Simulation summary

We ran DFT-HSE06 on a (110)-oriented slab of Mg2Sc3Ni2 (thickness ≈ 11 Å, indices referred to the ordered cell) (remark: doubtful) and found that its work function φ is 3.61 eV.

When substitutional Cd on the Sb site (Cd(Sb)) in a sheet of Bi4Sb2SeTe8 (substituted fraction x = 1/4) is calculated with DFT-HSE06, the work function φ is 5.48 eV.

When a sheet of TiSTe in R-3m (3 layers) is calculated with HSE06+D3(BJ) (remark: doubtful), the work function φ is 4.55 eV.

When a (0001) film of CoPd (about 8 Å thick ({111} on the underlying cubic axes), with Pt for the outermost Pd) is calculated with DFT-r2SCAN, the work function φ is 5.29 eV.

In experiments on MoO2 (P21/c), the work function is 5.9 eV (photoemission spectroscopy). We ran DFT-r2SCAN on the rutile molybdenum dioxide (110) surface (slab thickness = 6.5 Å) and found that its work function φ is 4.59 eV.

We ran DFT-r2SCAN on the La4SbSe2S (110) surface in Imma (slab thickness = 9.1 Å) and found that its work function φ is 2.59 eV.

When the (10-11) surface of Pt2Ag3 in R-3m (4.8 Å film) is calculated with DFT-r2SCAN, the work function φ is 4.94 eV.

We ran DFT-PBEsol on the (010) surface of Ni5Al in Pmmn (11.1 Å film) and found that its work function φ is 4.63 eV.

We ran EV93 on a (010) film of V3W3Cr2 (about 8 Å thick ({110} on the underlying tetragonal axes), with Nb for the outermost V) and found that its work function φ is 4.18 eV.

We ran DFT-r2SCAN on a (001)-oriented slab of Ni3GeSi2 (t_film ≈ 8 Å, surface ∥ parent {101}_tet) and found that its work function φ is 4.65 eV.

When the Mn3Fe2Co2 (11-20) surface in R-3m (slab thickness = 3.6 Å) is calculated with DFT-PBEsol (remark: doubtful), the work function φ is 4.18 eV.

When the Ag2Cu7 (110) surface in Immm (slab thickness = 4.2 Å) is calculated with DFT (LDA), the work function φ is 5.08 eV.

We ran MS-B86bl on the (110) surface of Au4Sn2Bi3 in C2/m (7.9 Å film) and found that its work function φ is 4.21 eV.

When the HfPtNiIn (110) surface in F-43m (slab thickness = 4.5 Å) is calculated with DFT-r2SCAN, the work function φ is 4.31 eV.

We ran DFT-r2SCAN on the Pt4Pd4Bi (100) surface in I4/mmm (slab thickness = 8.5 Å) and found that its work function φ is 4.76 eV.

When the La2Cu2O5 (010) surface in Pbam (slab thickness = 20.8 Å) is calculated with DFT-PBEsol, the work function φ is 4.23 eV.

When the WPtNi (110) surface in I4mm (slab thickness = 3.8 Å) is calculated with DFT-r2SCAN, the work function φ is 4.79 eV.

When the (110) surface of Sc4ZrRh5 in P4/mmm (9.1 Å film) is calculated with BEEF-vdW, the work function φ is 4.14 eV.

We ran DFT-PBEsol on the (001) facet of neodymium phosphide (NdP) in Fm-3m (slab thickness = 11.5 Å) (remark: doubtful: the run may have ended in a false, metastable or unconverged electronic or spin state) and found that its work function φ is 3.83 eV.

When the MgPd2 (001) surface in Pnma (slab thickness = 4.1 Å) is calculated with DFT-HSE06 (remark: doubtful), the work function φ is 4.02 eV.

Experimentally, W (Im-3m) has a work function of 4.55 eV ((311) face, 300 K, thermionic electron beam method). We ran DFT-HSE06 on the A15 tungsten (311) surface (slab thickness = 3.6 Å) and found that its work function φ is 4.68 eV.

We ran DFT-PBEsol on a (10-10)-oriented slab of Cu7Zn2 (thickness ~12 Å, Au replacing the outermost Cu atoms) and found that its work function φ is 4.95 eV.

When substitutional Cd on the Bi site (Cd(Bi)) in a sheet of ordered BiSbS1.5Te1.5 (substituted fraction x = 1/4) is calculated with DFT-PBEsol, the work function φ is 5.32 eV.

We ran DFT-HSE06 on the ScZr2Zn6 (10-10) surface in P6/mmm (slab thickness = 19.2 Å) and found that its work function φ is 4.38 eV.